Calculated properties

compound, symmetry, case, method, remark, defect formation energy [eV]
Pd14SnSb, P4/mmm, "neutral tin antisite on the palladium site (site 4 of 5), 32-site supercell, all Δμ = 0 relative to the elemental phases", r2SCAN+rVV10, doubtful: it includes the strain energy of another functional's geometry, -2.21
Mg7In2Ga, P3m1, "neutral vacancy on the gallium sublattice, 70-site supercell, all Δμ = 0 relative to the elemental phases", AM05, doubtful: it includes the strain energy of another functional's geometry, 1.01
Ca8As5Se, I-4, "neutral C interstitial, 28-atom cell, from the pure elements", PET-OMAD-S (machine-learned potential), -, 2.73
As10Te3, R-3m, "neutral interstitial arsenic, 52-atom supercell, As-rich conditions", rVV10, -, 2.38
BaTiO3, C2/m, "neutral vacancy on the oxygen sublattice (site 2 of 3), 30-site supercell, all Δμ = 0 relative to the elemental phases", r2SCAN+rVV10, doubtful: it includes the strain energy of another functional's geometry, 6.09
Zr3InN, Cmcm, "neutral vacancy on the zirconium sublattice (15-fold site), 30-site supercell, all Δμ = 0 relative to the elemental phases", PBEsol, -, 3.45
Cd4Zn4S7Te, Pm, "neutral vacancy on the zinc sublattice (site 2 of 4), 32-site supercell, all Δμ = 0 relative to the elemental phases", BEEF-vdW, doubtful: it includes the strain energy of another functional's geometry, 2.63
NbW3S5Te3, P3m1, "neutral Te vacancy (site 3 of 3), 36-atom cell, from the pure elements", LDA, doubtful: it includes the strain energy of another functional's geometry, 1.49
Ba2Mg4In3Ga, P-4m2, "neutral boron interstitial, 30-site supercell, all Δμ = 0 relative to the elemental phases", PET-OMAD-S (machine-learned potential), -, 1.47
Mo3VS4Te4, Imm2, "neutral vacancy on the sulfur sublattice (next to 3 Mo), 24-site supercell, all Δμ = 0 relative to the elemental phases", LDA, doubtful: it includes the strain energy of another functional's geometry, 4.26
Ru4Al3B2, P4/mmm, "neutral vacancy on the aluminum sublattice (next to 4 Al, 2 B and 8 Ru), 36-site supercell, all Δμ = 0 relative to the elemental phases", N12, doubtful: it includes the strain energy of another functional's geometry, 3.41
Nb4InSiC2, P-6m2, "neutral interstitial niobium, 32-site supercell, all Δμ = 0 relative to the elemental phases", SG4, doubtful: it includes the strain energy of another functional's geometry, 1.27